DFT results

Pb4CaO5 (space group I4/m) | r2SCAN | incompressibility: 46 GPa
LiNbO3-type SnZnO₃ (space group R3c, #161) | rigid-ion Morse (force field) | incompressibility: 180 GPa
Ni-Cu-Pb compound Ni₂CuPb (space group Pmmn, #59) | PET-OMat-S (machine-learned potential) | incompressibility: 96 GPa
Co-Ni-Pd compound Co₂NiPd₃ (space group P3m1, #156) | EAM (force field) | incompressibility: 171 GPa
scandium zirconium tantalum oxide ScZrTaO₆ (space group P3̄1c, #163) | r2SCAN | incompressibility: 179 GPa
lutetium selenide Lu₆Se₅ (space group C2/m, #12), constrained to the Sc₆Se₅ lattice | PET-MAD-S 1.6 (machine-learned potential) | incompressibility: 119 GPa
Nb3TaMo4 (space group P4/mmm) | MACE-MPA-0 (machine-learned potential) | incompressibility: 259 GPa
AuLa₂LiO₂S₂ (space group P4̄m2, #115) | PBEsol | incompressibility: 82 GPa
PtZn (space group Pmmn), on the lattice of PtAg | PBEsol | incompressibility: 108 GPa
Zn₃MgS₂Te₂ (space group R3m, #160) | PET-MAD-S 1.6 (machine-learned potential) | incompressibility: 53 GPa
hafnium titanium vanadium silicide HfTiV₂Si₄ (space group Pmmm, #47) | MACE-MPA-0 (machine-learned potential) | incompressibility: 144 GPa
Zr4PtIn3 (space group P4/mmm) | r2SCAN | incompressibility: 109 GPa
FeMn2Pt3 (space group P3m1) | MACE-MPA-0 (machine-learned potential) (remark: not the ground state) | incompressibility: 147 GPa
Pt-Cd-Al compound Pt₄Cd₃Al (space group I4/mmm, #139) | r2SCAN (remark: doubtful) | incompressibility: 169 GPa
magnesium zirconium nitride MgZrN₂ (space group P3m1, #156) | r2SCAN | incompressibility: 177 GPa
MgP₂O₆ (space group P3̄1m, #162), constrained to the MgAs₂O₆ lattice | MACE-MPA-0 (machine-learned potential) | incompressibility: 68 GPa
Ir-Pt compound IrPt₅ (space group C2/m, #12), pressure: 16 GPa | MACE-MPA-0 (machine-learned potential) | incompressibility: 352 GPa
Ca-Mg-Al-Ga compound CaMg₅AlGa (space group C2/c, #15) | PET-MAD-S 1.6 (machine-learned potential) | incompressibility: 38 GPa
Sc-Cu-Pd compound Sc₄Cu₃Pd (space group Cmmm, #65) | PET-OMat-S (machine-learned potential) | incompressibility: 89 GPa
MoTiGe₂Si₂ (space group F222, #22) | PBEsol | incompressibility: 164 GPa
CdSn2As2 (space group R-3m) | PET-MAD-S 1.6 (machine-learned potential) | incompressibility: 49 GPa
Ti2MnIr2NiAl2 (space group P-4m2) | PET-OMat-S (machine-learned potential) | incompressibility: 199 GPa
Y2OsPt3Si4 (space group P-4m2) | PBEsol | incompressibility: 182 GPa
Re-Ni compound ReNi₇ (space group Fm3̄m, #225) | PBEsol | incompressibility: 254 GPa